First-principles data

Within r²SCAN-D4/SMD//B3LYP-D4, the aqueous cleavage of the Si-N bond of Si(OH)3-NHSiH3 (a cluster model of silicon nitride) by NH2O⁻ (3 further explicit waters, etchant at 1 mol/L, associative path) (remark: this method missed its lab check) is found to have a G(reactant complex) − G(separated reactants) at 25 °C of -22.5 kJ/mol, a G(TS1) − G(separated reactants) for Si–O formation at 25 °C of 16.5 kJ/mol, a Gibbs energy change from the separated reactants to the first intermediate (adduct) at 25 °C of -4.2 kJ/mol, a relative Gibbs energy of TS2 (hydrogen transfer, 25 °C, separated reactants as zero) of 27.7 kJ/mol, a G_rel of intermediate 2 (adduct, 25 °C, reference: reactants at infinite separation) of 26.3 kJ/mol and a ΔG(separated reactants → product complex) at 25 °C of -37.4 kJ/mol.

OH⁻-induced splitting of B(OH)₂-NHSiH₃ (SiBN model cluster) at its B–N bond under aqueous conditions (3 added explicit waters, c(etchant) = 1 mol/L, along the associative path) was studied in ωB97M-V/SMD//B3LYP-D4 (remark: this method missed its lab check), where its G(reactant complex) − G(separated reactants) at 25 °C equals 1.5 kJ/mol, its Gibbs free energy of the first transition state (B-O bond formation and H transfer) relative to the separated reactants at 25 °C equals 58.0 kJ/mol, its Gibbs energy change from the separated reactants to the first intermediate (adduct) at 25 °C equals 13.7 kJ/mol, its relative Gibbs energy of TS2 (hydrogen transfer, 25 °C, separated reactants as zero) equals 34.9 kJ/mol, its G_rel of intermediate 2 (adduct, 25 °C, reference: reactants at infinite separation) equals 32.4 kJ/mol and its Gibbs energy ΔG of the B–N bond-breaking transition state TS3 at 25 °C referenced to infinitely separated reactants equals 33.7 kJ/mol.

the aqueous cleavage of the B-O bond of B(OH)2-OPO(OH)2 (a cluster model of borophosphosilicate glass) by HF with H3O⁺ (3 further explicit waters, etchant at 1 mol/L, its parts already together, associative path) was studied in r²SCAN-D4/SMD//B3LYP-D4 (remark: this method missed its lab check), where its G(reactant complex) − G(separated reactants) at 25 °C equals -1.2 kJ/mol, its G(TS1) − G(separated reactants) for B–F formation at 25 °C equals 28.5 kJ/mol, its G_rel of the intermediate (adduct, 25 °C, separated reactants as reference) equals -16.1 kJ/mol, its G_rel(TS2) at 25 °C (B–O bond rupture, isolated reactants = 0) equals 6.0 kJ/mol and its ΔG(separated reactants → product complex) at 25 °C equals -13.9 kJ/mol.

Within ωB97M-V/C-PCM//B3LYP-D4, Si nitride Si-N bond cleavage by OH⁻ (Si(NH₂)₂(OH)-NHSiH₃ cluster, aqueous phase) (1 further explicit water, etchant at 1 mol/L, associative path) (remark: this method missed its lab check; with so few waters the separated reactants lie too high, so the etchant seems too reactive) is found to have a G(reactant complex) − G(separated reactants) at 25 °C of -16.4 kJ/mol, a G(TS1) − G(separated reactants) for Si–O formation at 25 °C of 30.3 kJ/mol, a G_rel of the intermediate (adduct, 25 °C, separated reactants as reference) of 0.3 kJ/mol, a Gibbs free energy of TS2 (Si–N bond cleavage with 2 H transfers) relative to the separated reactants at 25 °C of 34.3 kJ/mol and a ΔG(separated reactants → product complex) at 25 °C of -40.1 kJ/mol.

Within LC-ωPBE-D3(BJ)/SMD//B3LYP-D4, Si nitride Si-N scission by HF (SiF₃-NHSi(OH)₃ cluster, aqueous phase) (3 added explicit waters, c(etchant) = 1 mol/L, along the associative path) (remark: this method missed its lab check) is found to have a G(reactant complex) − G(separated reactants) at 25 °C of 21.5 kJ/mol, a Gibbs free energy of the first transition state (Si-F bond formation and H transfer) relative to the separated reactants at 25 °C of 29.7 kJ/mol, a Gibbs energy change from the separated reactants to the first intermediate (adduct) at 25 °C of -5.0 kJ/mol, a relative Gibbs energy of TS2 (hydrogen transfer, 25 °C, separated reactants as zero) of 3.2 kJ/mol, a G_rel of intermediate 2 (adduct, 25 °C, reference: reactants at infinite separation) of -23.7 kJ/mol and a ΔG‡ for Si-O bond formation via TS3 measured from the separated reactants at 25 °C of -13.3 kJ/mol.

Within ωB97M-V/SMD//B3LYP-D4, aqueous-phase oxidation by the HO₂⁻ anion of the Ge–H bond in SiGe modeled as a GeH(SiH₃)F–H cluster (reactants plus 3 explicit H2O, etchant conc. 1 M, multistep oxidative route) (remark: this method missed its lab check) is found to have a G(reactant complex) − G(separated reactants) at 25 °C of 17.8 kJ/mol, a G_rel of the intermediate (adduct, 25 °C, separated reactants as reference) of -19.2 kJ/mol and a ΔG(separated reactants → product complex) at 25 °C of -388.5 kJ/mol.

the aqueous Ga(OH)₂(H₂O)-OGa(OH)₂(H₂O) + HF + H₃O⁺ reaction (Ga–O cleavage, Ga₂O₃ cluster model) (microsolvated by 3 additional H2O, c(preassociated etchant) = 1 mol/L, entering ligand first adds to the metal center) was studied in ωB97M-V/SMD//B3LYP-D4 (remark: this method missed its lab check; includes the metal's uptake of water; the metal may hold too few waters; forms with a further bridge, which can be much lower, were left out), where its G(reactant complex) − G(separated reactants) at 25 °C equals -39.7 kJ/mol, its G(TS1) − G(separated reactants) for Ga–F formation at 25 °C equals -14.3 kJ/mol, its ΔG of the intermediate vs. separated reactants (bond intact, new ligand other than H2O on the metal, 25 °C) equals -88.4 kJ/mol, its ΔG(separated reactants → TS2) for Ga–O bond cleavage with transfer of hydrogen at 25 °C equals -37.3 kJ/mol and its ΔG(separated reactants → product complex) at 25 °C equals -49.9 kJ/mol.

Within r²SCAN-D4/SMD//B3LYP-D4, the aqueous SiH₃-Br + HF reaction (Si-Br cleavage) (3 added explicit waters, c(etchant) = 1 mol/L, along the associative path) (remark: this method missed its lab check) is found to have a G(reactant complex) − G(separated reactants) at 25 °C of 21.3 kJ/mol, a ΔG_TS1 vs. isolated reactants (Si–F bond making plus 2 H transfers, T = 25 °C) of 21.6 kJ/mol, a G_rel of the intermediate (adduct, 25 °C, separated reactants as reference) of -5.5 kJ/mol and a ΔG(separated reactants → product complex) at 25 °C of -30.3 kJ/mol.

Within LC-ωPBE-D3(BJ)/SMD//B3LYP-D4, Si–Si bond rupture in aqueous medium with F⁻ as the etching species (silicon represented by the cluster Si(SiH₃)₃–SiH₃) (microsolvated by 3 additional H2O, c(etchant) = 1 mol/L, direct path without an adduct) (remark: this method missed its lab check) is found to have a G(reactant complex) − G(separated reactants) at 25 °C of 38.9 kJ/mol, a ΔG‡ of the first step (concerted Si–F formation and Si–Si cleavage) measured from the separated reactants at 25 °C of 153.9 kJ/mol, a G(intermediate) − G(separated reactants) at 25 °C (bond broken, new group on the center) of 141.6 kJ/mol, a free energy of the Si–O bond-forming/H-transfer transition state TS2 at 25 °C relative to the reactants at infinite separation of 147.3 kJ/mol and a ΔG(separated reactants → product complex) at 25 °C of 22.1 kJ/mol.

the aqueous cleavage of the Si-Cl bond of SiCl3-Cl by water (3 further explicit waters, in pure water, associative path) was studied in ωB97M-V/C-PCM//B3LYP-D4 (remark: this method missed its lab check), where its G(reactant complex) − G(separated reactants) at 25 °C equals 29.0 kJ/mol, its G(TS1) − G(separated reactants) for Si–O formation at 25 °C equals 47.8 kJ/mol, its Gibbs energy change from the separated reactants to the first intermediate (adduct) at 25 °C equals 20.4 kJ/mol, its relative Gibbs energy of TS2 (hydrogen transfer, 25 °C, separated reactants as zero) equals 28.0 kJ/mol, its G_rel of intermediate 2 (adduct, 25 °C, reference: reactants at infinite separation) equals 11.0 kJ/mol and its Gibbs energy ΔG of the Si–Cl bond-breaking transition state TS3 at 25 °C referenced to infinitely separated reactants equals 14.3 kJ/mol.

Within ωB97M-V/SMD//B3LYP-D4, the aqueous cleavage of the Si-N bond of Si(NH2)2-NH in the ring Si(NH2)2NH(SiH2NH) (a cluster model of silicon nitride) by HF (3 further explicit waters, etchant at 1 mol/L, associative path) (remark: this method missed its lab check) is found to have a G(reactant complex) − G(separated reactants) at 25 °C of 4.5 kJ/mol, a G(TS1) − G(separated reactants) for Si–F formation at 25 °C of 10.9 kJ/mol, a Gibbs energy change from the separated reactants to the first intermediate (adduct) at 25 °C of -44.7 kJ/mol, a relative Gibbs energy of TS2 (hydrogen transfer, 25 °C, separated reactants as zero) of -23.9 kJ/mol, a G_rel of intermediate 2 (adduct, 25 °C, reference: reactants at infinite separation) of -32.1 kJ/mol and a Gibbs energy of the third activated complex (breaking of the Si-N bond and transfer of H) minus that of the separated reactants at 25 °C of -29.8 kJ/mol.

HF-induced Si–C bond scission in Si(OSiH₃)₃–CH₃ (low-k OSG cluster model) in water (microsolvated by 3 additional H2O, c(etchant) = 1 mol/L, direct path without an adduct) was studied in ωB97M-V/C-PCM//B3LYP-D4 (remark: this method missed its lab check), where its G(reactant complex) − G(separated reactants) at 25 °C equals 35.8 kJ/mol, its Gibbs energy of the transition state relative to the separated reactants (Si-F forms, Si-C breaks and 4 H transfers, 25 °C) equals 182.0 kJ/mol and its ΔG(separated reactants → product complex) at 25 °C equals -70.9 kJ/mol.

Within PBE0-D3(BJ)/SMD//B3LYP-D4, the SiH(OH)₂-SiH₃ + CH3CO3H reaction (aqueous Si-Si oxidation, cluster model of Si) (reactants plus 3 explicit H2O, etchant conc. 1 M, multistep oxidative route) (remark: this method missed its lab check) is found to have a G(reactant complex) − G(separated reactants) at 25 °C of 13.7 kJ/mol, a G_rel of the intermediate (adduct, 25 °C, separated reactants as reference) of 64.0 kJ/mol, a ΔG(TS2) vs. separated reactants (Si–O formation, Si–Si and O–O scission, H transfer, 25 °C) of 62.2 kJ/mol and a ΔG(separated reactants → product complex) at 25 °C of -522.3 kJ/mol.

Within r²SCAN-D4/SMD//B3LYP-D4, NH₃-induced Si-Br cleavage in Si(SiH₃)₃-Br (halogen-etched Si cluster model, aqueous) (3 added explicit waters, c(etchant) = 1 mol/L, along the associative path) (remark: this method missed its lab check) is found to have a G(reactant complex) − G(separated reactants) at 25 °C of 27.3 kJ/mol, a G(TS1) − G(separated reactants) for Si–N formation at 25 °C of 47.9 kJ/mol, a G_rel of the intermediate (adduct, 25 °C, separated reactants as reference) of 1.7 kJ/mol and a ΔG(separated reactants → product complex) at 25 °C of 6.5 kJ/mol.

the aqueous Ga(OH)F(H₂O)-OGa(OH)₂(H₂O) + HF + H₃O⁺ reaction (Ga–O cleavage, Ga₂O₃ cluster model) (microsolvated by 3 additional H2O, c(preassociated etchant) = 1 mol/L, entering ligand first adds to the metal center) was studied in LC-ωPBE-D3(BJ)/SMD//B3LYP-D4 (remark: this method missed its lab check; includes the metal's uptake of water; the metal may hold too few waters; forms with a further bridge, which can be much lower, were left out), where its G(reactant complex) − G(separated reactants) at 25 °C equals -32.2 kJ/mol, its G(TS1) − G(separated reactants) for Ga–F formation at 25 °C equals -15.0 kJ/mol, its ΔG of the intermediate vs. separated reactants (bond intact, new ligand other than H2O on the metal, 25 °C) equals -59.3 kJ/mol, its ΔG(separated reactants → TS2) for Ga–O bond cleavage with transfer of hydrogen at 25 °C equals -17.4 kJ/mol and its ΔG(separated reactants → product complex) at 25 °C equals -36.1 kJ/mol.

Within LC-ωPBE-D3(BJ)/SMD//B3LYP-D4, the aqueous reaction between the HF₂⁻ anion and SiH₃-Br that breaks the Si–Br bond (3 added explicit waters, c(etchant) = 1 mol/L, along the associative path) (remark: this method missed its lab check) is found to have a G(reactant complex) − G(separated reactants) at 25 °C of 29.5 kJ/mol, a G_rel of the intermediate (adduct, 25 °C, separated reactants as reference) of -15.9 kJ/mol and a ΔG(separated reactants → product complex) at 25 °C of -40.2 kJ/mol.

NH₃-induced Si-Cl cleavage in Si(SiH₃)₃-Cl (halogen-etched Si cluster model, aqueous) (3 added explicit waters, c(etchant) = 1 mol/L, along the associative path) was studied in ωB97M-V/C-PCM//B3LYP-D4 (remark: this method missed its lab check), where its G(reactant complex) − G(separated reactants) at 25 °C equals 28.0 kJ/mol, its G(TS1) − G(separated reactants) for Si–N formation at 25 °C equals 44.2 kJ/mol and its G_rel of the intermediate (adduct, 25 °C, separated reactants as reference) equals 1.8 kJ/mol.

NH₃ attack on a Si(GeH₃)(OH)₂-GeH₃ cluster representing SiGe with Si–Ge bond rupture in aqueous medium (3 added explicit waters, c(etchant) = 1 mol/L, along the associative path) was studied in PBE0-D3(BJ)/SMD//B3LYP-D4 (remark: this method missed its lab check), where its G(reactant complex) − G(separated reactants) at 25 °C equals 11.9 kJ/mol, its G(TS1) − G(separated reactants) for Si–N formation at 25 °C equals 49.1 kJ/mol, its Gibbs energy change from the separated reactants to the first intermediate (adduct) at 25 °C equals 44.4 kJ/mol, its G_rel of intermediate 2 after bond scission and attachment of a new group to the center (25 °C, reference: separated reactants) equals 67.1 kJ/mol, its TS3 free energy referenced to the free reactants (H transfer, 25 °C) equals 68.3 kJ/mol and its ΔG(separated reactants → product complex) at 25 °C equals -24.7 kJ/mol.

Si-Br scission by OH⁻ (aq., Si(SiH₃)₃-Br cluster for post-halogen-etch Si) (microsolvated by 3 additional H2O, c(etchant) = 1 mol/L, direct path without an adduct) was studied in PBE0-D3(BJ)/SMD//B3LYP-D4 (remark: this method missed its lab check), where its G(reactant complex) − G(separated reactants) at 25 °C equals 44.8 kJ/mol and its ΔG(separated reactants → product complex) at 25 °C equals -79.1 kJ/mol.

H₃PO₄-induced Si–O bond scission in Si(CH₃)₂(OH)–OH (low-k OSG cluster model) in water (microsolvated by 3 additional H2O, c(etchant) = 1 mol/L, direct path without an adduct) was studied in ωB97M-V/SMD//B3LYP-D4 (remark: this method missed its lab check), where its G(reactant complex) − G(separated reactants) at 25 °C equals 14.6 kJ/mol, its Gibbs free energy of the transition state (Si–O formation, Si–O cleavage and 2 H transfers) relative to the separated reactants at 25 °C equals 90.1 kJ/mol and its ΔG(separated reactants → product complex) at 25 °C equals 4.7 kJ/mol.

the oxidation of the Si-H bond in the SiGe cluster model Si(GeH₃)(SiH₃)₂-H by aqueous peracetic acid (one-step oxidation, [etchant] = 1 M, 3 extra explicit H2O) was studied in ωB97M-V/SMD//B3LYP-D4 (remark: this method missed its lab check), where its G(reactant complex) − G(separated reactants) at 25 °C equals 23.0 kJ/mol and its ΔG(separated reactants → product complex) at 25 °C equals -385.2 kJ/mol.

hydrolysis of the Si–N bond in the silicon nitride cluster model Si(NH₂)F₂-N(SiH₃)₂ by water in aqueous solution (in neat water with 3 additional explicit waters, associative route) was studied in ωB97M-V/C-PCM//B3LYP-D4 (remark: this method missed its lab check), where its G(reactant complex) − G(separated reactants) at 25 °C equals 26.1 kJ/mol, its G(TS1) − G(separated reactants) for Si–O formation at 25 °C equals 33.9 kJ/mol, its Gibbs energy change from the separated reactants to the first intermediate (adduct) at 25 °C equals 29.0 kJ/mol, its Gibbs free energy change from the isolated reactants to the second transition state (involving 3 H transfers) at 25 °C equals 37.6 kJ/mol, its G_rel of intermediate 2 (adduct, 25 °C, reference: reactants at infinite separation) equals -14.6 kJ/mol and its ΔG‡ for Si-O bond formation via TS3 measured from the separated reactants at 25 °C equals 0.9 kJ/mol.

Nb–O bond cleavage in NbO(OH)₂-ONbO(OH)₂ (a cluster model of Nb₂O₅) by F⁻ in aqueous solution (1 M etchant, 3 more waters treated explicitly, bond from the metal to the incoming group forms first) was studied in r²SCAN-D4/SMD//B3LYP-D4 (remark: this method missed its lab check; includes the metal's uptake of water; the metal may hold too few waters; forms with a further bridge, which can be much lower, were left out), where its G(reactant complex) − G(separated reactants) at 25 °C equals -12.8 kJ/mol, its G(TS1) − G(separated reactants) for Nb–F formation at 25 °C equals -1.7 kJ/mol, its ΔG of the intermediate vs. separated reactants (bond intact, new ligand other than H2O on the metal, 25 °C) equals -45.9 kJ/mol, its G_rel(TS2) at 25 °C (Nb–O bond rupture, isolated reactants = 0) equals -1.1 kJ/mol and its ΔG(separated reactants → product complex) at 25 °C equals -17.9 kJ/mol.

oxidation by aqueous HO₂⁻ of the Si–H bond in silicon modeled as a Si(SiH₃)₃–H cluster (reactants plus 3 explicit H2O, etchant conc. 1 M, multistep oxidative route) was studied in ωB97M-V/C-PCM//B3LYP-D4 (remark: this method missed its lab check), where its G(reactant complex) − G(separated reactants) at 25 °C equals 20.9 kJ/mol, its G(TS1) − G(separated reactants) for Si–O formation at 25 °C equals 27.0 kJ/mol, its G_rel of the intermediate (adduct, 25 °C, separated reactants as reference) equals 19.0 kJ/mol and its ΔG(separated reactants → product complex) at 25 °C equals -408.1 kJ/mol.

the aqueous cleavage of the Al-O bond of Al(OH)2(H2O)-OSi(OH)3 (a cluster model of a silicate of Al) by NH2OH (by its O) (1 M etchant, 3 more waters treated explicitly, bond from the metal to the incoming group forms first) was studied in r²SCAN-D4/SMD//B3LYP-D4 (remark: this method missed its lab check; includes the metal's uptake of water; the metal may hold too few waters; forms with a further bridge, which can be much lower, were left out), where its G(reactant complex) − G(separated reactants) at 25 °C equals -39.9 kJ/mol, its G(TS1) − G(separated reactants) for Al–O formation at 25 °C equals -0.5 kJ/mol, its Gibbs free energy of the first intermediate (bond intact, new non-water ligand on the metal) relative to the separated reactants at 25 °C equals -33.4 kJ/mol, its Gibbs free energy change from the isolated reactants to the second transition state (involving 2 H transfers) at 25 °C equals 5.8 kJ/mol, its relative Gibbs energy ΔG of INT2 (bond uncleaved, incoming non-water group bound to the metal, 25 °C, separated reactants as zero) equals -7.6 kJ/mol and its Gibbs energy ΔG of the Al–O bond-breaking transition state TS3 at 25 °C referenced to infinitely separated reactants equals 0.9 kJ/mol.

the aqueous cleavage of the Ge-O bond of Ge(OH)3-OSiH3 (a cluster model of SiGe's oxide) by H2O2 (keeping its O-O bond) (3 further explicit waters, etchant at 1 mol/L, associative path) was studied in LC-ωPBE-D3(BJ)/SMD//B3LYP-D4 (remark: this method missed its lab check), where its G(reactant complex) − G(separated reactants) at 25 °C equals 24.9 kJ/mol, its Gibbs free energy of the first transition state (Ge-O bond formation and H transfer) relative to the separated reactants at 25 °C equals 54.9 kJ/mol, its G_rel of the intermediate (adduct, 25 °C, separated reactants as reference) equals 53.1 kJ/mol, its ΔG(separated reactants → TS2) for Ge–O bond cleavage with transfer of hydrogen at 25 °C equals 76.1 kJ/mol and its ΔG(separated reactants → product complex) at 25 °C equals 45.2 kJ/mol.

the oxidation of Si(SiH₃)₂(OH)–GeH₃ (SiGe model cluster) at the Si–Ge bond by CH3COOOH(aq) (reactants plus 3 explicit H2O, etchant conc. 1 M, multistep oxidative route) was studied in r²SCAN-D4/SMD//B3LYP-D4 (remark: this method missed its lab check), where its G(reactant complex) − G(separated reactants) at 25 °C equals 16.2 kJ/mol, its ΔG_TS1 vs. isolated reactants (Si–O bond making plus 2 H transfers, T = 25 °C) equals 67.0 kJ/mol, its G_rel of the intermediate (adduct, 25 °C, separated reactants as reference) equals 58.5 kJ/mol, its ΔG(TS2) vs. separated reactants (Ge–O forming, Si–Ge and O–O breaking, 25 °C) equals 53.0 kJ/mol and its ΔG(separated reactants → product complex) at 25 °C equals -420.7 kJ/mol.

the aqueous cleavage of the Si-H bond of SiH(SiH3)2-H (a cluster model of silicon) by HF2⁻ (6 further explicit waters, etchant at 1 mol/L, associative path) was studied in LC-ωPBE-D3(BJ)/SMD//B3LYP-D4 (remark: this method missed its lab check), where its G(reactant complex) − G(separated reactants) at 25 °C equals 32.1 kJ/mol, its G(TS1) − G(separated reactants) for Si–F formation at 25 °C equals 81.6 kJ/mol, its G_rel of the intermediate (adduct, 25 °C, separated reactants as reference) equals 73.7 kJ/mol, its G_rel of the second TS (Si–H bond rupture with H transfer, 25 °C, zero at the isolated reactants) equals 84.2 kJ/mol and its ΔG(separated reactants → product complex) at 25 °C equals -28.5 kJ/mol.

the aqueous cleavage of the Si-H bond of Si-H on the dimer of a nine-atom cage cut from Si(100) and capped with H (a cluster model of silicon) by OH⁻ (3 added explicit waters, c(etchant) = 1 mol/L, along the associative path) was studied in ωB97M-V/SMD//B3LYP-D4 (remark: this method missed its lab check), where its G(reactant complex) − G(separated reactants) at 25 °C equals 29.1 kJ/mol, its G(TS1) − G(separated reactants) for Si–O formation at 25 °C equals 50.2 kJ/mol, its Gibbs energy change from the separated reactants to the first intermediate (adduct) at 25 °C equals 27.7 kJ/mol, its G_rel(TS2) at 25 °C (Si–H bond rupture, isolated reactants = 0) equals 72.0 kJ/mol, its G_rel of intermediate 2 after bond scission and attachment of a new group to the center (25 °C, reference: separated reactants) equals 59.9 kJ/mol and its ΔG(separated reactants → product complex) at 25 °C equals -59.4 kJ/mol.

the aqueous cleavage of the Si-C bond of Si(OH)2-CH2 in the ring Si(OH)2CH2(SiH2CH2)2 (a cluster model of SiC or SiCO) by F⁻ (3 added explicit waters, c(etchant) = 1 mol/L, along the associative path) was studied in ωB97M-V/C-PCM//B3LYP-D4 (remark: this method missed its lab check), where its G(reactant complex) − G(separated reactants) at 25 °C equals 17.0 kJ/mol, its G(TS1) − G(separated reactants) for Si–F formation at 25 °C equals 64.3 kJ/mol, its G_rel of the intermediate (adduct, 25 °C, separated reactants as reference) equals 55.7 kJ/mol, its ΔG_TS2 relative to the free reactants (Si-C breaking with H transfer, T = 25 °C) equals 136.4 kJ/mol and its ΔG(separated reactants → product complex) at 25 °C equals -51.9 kJ/mol.

H₃O⁺-mediated Si–O bond hydrolysis in Si(OH)₃–OSiF₃ (SiO₂ cluster model) in aqueous solution (3 added explicit waters, c(etchant) = 1 mol/L, along the associative path) was studied in ωB97M-V/SMD//B3LYP-D4 (remark: this method missed its lab check; probably too high, as the hydronium must stay beside the bond), where its G(reactant complex) − G(separated reactants) at 25 °C equals 30.6 kJ/mol, its G(TS1) − G(separated reactants) for Si–O formation at 25 °C equals 63.6 kJ/mol, its G_rel of the intermediate (adduct, 25 °C, separated reactants as reference) equals 62.4 kJ/mol, its ΔG(separated reactants → TS2) for Si–O bond cleavage with transfer of hydrogen at 25 °C equals 80.1 kJ/mol and its ΔG(separated reactants → product complex) at 25 °C equals 47.9 kJ/mol.

Within r²SCAN-D4/SMD//B3LYP-D4, HF₂⁻-induced splitting of In(OH)F(H₂O)-NHIn(OH)₂(H₂O) (InN model cluster) at its In–N bond under aqueous conditions (1 M etchant, 3 more waters treated explicitly, bond from the metal to the incoming group forms first) (remark: this method missed its lab check; includes the metal's uptake of water; the metal may hold too few waters; forms with a further bridge, which can be much lower, were left out) is found to have a G(reactant complex) − G(separated reactants) at 25 °C of -60.4 kJ/mol, a G(TS1) − G(separated reactants) for In–F formation at 25 °C of -37.0 kJ/mol, a Gibbs free energy of the first intermediate (bond intact, new non-water ligand on the metal) relative to the separated reactants at 25 °C of -81.2 kJ/mol, a Gibbs free energy of TS2 (In–F bond formation) relative to the separated reactants at 25 °C of -49.2 kJ/mol, a relative Gibbs energy ΔG of INT2 (bond uncleaved, incoming non-water group bound to the metal, 25 °C, separated reactants as zero) of -87.3 kJ/mol and a Gibbs energy ΔG of the In–N bond-breaking transition state TS3 at 25 °C referenced to infinitely separated reactants of -17.2 kJ/mol.